1. Ti2Pb2O5 in No. 123: r2SCAN ΔHf -2.24 eV/atom
2. Mg3Hg2Se3Te2 in No. 8: MACE-MPA-0 (machine-learned potential) ΔHf -0.73 eV/atom
3. HgNa2F6 in No. 225: PBEsol ΔHf -1.59 eV/atom
4. Sb2Ir2O7 in No. 227: r2SCAN ΔHf -1.08 eV/atom
5. Fe2BaP4O14 in No. 15: rev-vdW-DF2 (remark: not the ground state; doubtful: it includes the strain energy of another functional's geometry) ΔHf -2.25 eV/atom
6. Sn2SrSe3 in No. 71: PBEsol ΔHf -0.96 eV/atom
7. InGeTe2 in No. 123: PBEsol ΔHf -0.17 eV/atom
8. CuAlCo5 in No. 107: PBEsol ΔHf -0.03 eV/atom
9. Nb2HfSi2C5 in No. 156: WC (remark: doubtful: it includes the strain energy of another functional's geometry) ΔHf 0.02 eV/atom
10. SnIr7 in No. 225: PET-OMAD-S (machine-learned potential) ΔHf 0.01 eV/atom
11. copper thiophosphate in No. 121: rSCAN (remark: doubtful: it includes the strain energy of another functional's geometry) ΔHf -0.38 eV/atom
12. BiCu2CeO2Se2 in No. 99: MACE-MPA-0 (machine-learned potential) ΔHf -1.37 eV/atom
13. Sn2CaRb2Se4 in No. 12: r2SCAN ΔHf -1.22 eV/atom
14. CdPb5Se3S3 in No. 123: HSE06 ΔHf -0.56 eV/atom
15. PtNbSi in No. 74: r2SCAN ΔHf -0.66 eV/atom
16. Cr2Hf3C2N3 in No. 160: MACE-MPA-0 (machine-learned potential) ΔHf -0.96 eV/atom
17. CrNb5C3N3 in No. 156: PET-OMat-S (machine-learned potential) ΔHf -0.58 eV/atom
18. TaW2SiMo2 in I4/mmm: r2SCAN ΔHf 0.00 eV/atom
19. CuYS2 in No. 156: OFR2 (remark: doubtful: it includes the strain energy of another functional's geometry) ΔHf -1.51 eV/atom
20. Pd2Ca2TeSeO12 in No. 5: r2SCAN ΔHf -1.41 eV/atom
21. FeRhMnHf in No. 111: r2SCAN (remark: doubtful: it includes the strain energy of another functional's geometry) ΔHf -0.33 eV/atom
22. HgMg3SSe3 in No. 6: HSE06 ΔHf -1.15 eV/atom
23. cesium copper tribromide in No. 139: PBEsol ΔHf -1.08 eV/atom
24. SnPtCd in No. 216: r2SCAN+rVV10 ΔHf -0.45 eV/atom
25. Al5N3O3 in No. 25: r2SCAN ΔHf -2.34 eV/atom
26. SnGe3Si10 in R3m: HSE06 (remark: doubtful: it includes the strain energy of another functional's geometry) ΔHf 0.06 eV/atom
27. InMnRh2 in No. 123: SCAN (remark: doubtful: it includes the strain energy of another functional's geometry) ΔHf -0.48 eV/atom
28. AlRu6Ti5 in No. 71: r2SCAN ΔHf -0.87 eV/atom
29. Ga2Rh4CrCd in No. 123: r2SCAN+rVV10 ΔHf -0.47 eV/atom
30. tristrontium dibismuthide in No. 164: PET-MAD-S 1.6 (machine-learned potential) ΔHf -1.10 eV/atom
31. InAl5Ag12 in No. 189: PBEsol ΔHf -0.10 eV/atom
32. AlTi5ZrAs2 in No. 38: r2SCAN+SOC (remark: doubtful: it includes the strain energy of another functional's geometry) ΔHf -0.67 eV/atom